tetragonal MnPt8 [I4/mmm, no. 139], (3 0 1) surface plane by r2SCAN -> surface energy 1.72 J/m2
orthorhombic Ag4Ga4Sr3 [Immm, no. 71], (1 0 1) surface plane by r2SCAN -> surface energy 0.82 J/m2
tetragonal NaO3Ta, (1 0 2) surface plane by r2SCAN -> surface energy 1.07 J/m2
orthorhombic InO14P4Sb [Pna21, no. 33], (0 0 1) surface plane by r2SCAN (remark: may be polar) -> surface energy 1.05 J/m2
CdSiN2 [Pna21], (010) surface by r2SCAN+rVV10 -> surface energy 2.16 J/m2
orthorhombic In5Pd2Sc4 [Pbam, no. 55], (1 0 0) surface plane by r2SCAN -> surface energy 0.86 J/m2
orthorhombic Au2S3 [Fdd2, no. 43], (1 1 1) surface plane by r2SCAN+rVV10 -> surface energy 0.18 J/m2
Zn3BeS4 [R3m], (11-20) surface by r2SCAN+rVV10 -> surface energy 0.63 J/m2
orthorhombic Cu4Hf3Si4 [Immm, no. 71], (1 2 1) surface plane by r2SCAN -> surface energy 1.51 J/m2
Sn2OF5 [C2/m], (20-1) surface by r2SCAN+rVV10 -> surface energy 0.58 J/m2
cubic Ba2BiO6Y [Fm-3m, no. 225], (1 1 0) surface plane by r2SCAN+rVV10 -> surface energy 1.38 J/m2
monoclinic RuTi5 [C2/m, no. 12], (4 0 -1) surface plane by r2SCAN -> surface energy 2.20 J/m2
Hg8Bi [P-1], (10-1) surface by r2SCAN+rVV10 -> surface energy 0.50 J/m2
tetragonal Fe8Zn [I4/mmm, no. 139], (1 0 0) surface plane by r2SCAN -> surface energy 2.20 J/m2
monoclinic SbSc5Te5 [C2/m, no. 12], (1 0 1) surface plane by r2SCAN -> surface energy 0.42 J/m2
tetragonal AgAsCu2Te4 [I-42m, no. 121], (1 1 1) surface plane by r2SCAN -> surface energy 0.31 J/m2
orthorhombic Cl7In3Pb2 [Cmc21, no. 36], (1 0 0) surface plane by r2SCAN -> surface energy 0.04 J/m2
orthorhombic MnO4V [Cmcm, no. 63], (1 1 1) surface plane by r2SCAN (remark: may be polar) -> surface energy 0.64 J/m2
orthorhombic Ni3P3Zr2 [Pnma, no. 62], (4 1 0) surface plane, spin polarisation off by r2SCAN -> surface energy 1.62 J/m2
tetragonal B4Y [P4/mbm, no. 127], (2 1 1) surface plane by r2SCAN -> surface energy 2.17 J/m2
hexagonal HfN [P63/mmc, no. 194], (10-12) surface plane by r2SCAN -> surface energy 2.07 J/m2
orthorhombic B2HoRu2 [Fddd, no. 70], (1 0 1) surface plane by r2SCAN -> surface energy 2.14 J/m2
zinc-blende InSb [F-43m], (210) surface by r2SCAN+rVV10 -> surface energy 0.66 J/m2
ZrMo7 [P4/mmm], (112) surface by r2SCAN -> surface energy 2.78 J/m2